Calculated properties

Task: estimate the r2SCAN meta-GGA result for Si-site Mo at the coincidence heterointerface of CoSi2(111) (Si termination) with Ru(0001) (solute coverage 1 atom per 0.86 nm², 7:13 coincidence cell, 5.2° rotation, Ru strained 2% and 2%) (remark: not checked against measurements; an idealized interface, with no sites tried inside the Ru; the conductor would break within itself first).
Answer: free-surface segregation energy from a substitutional site in bulk CoSi2 (negative if bound) (solute on the Ru fracture surface) 2.31 eV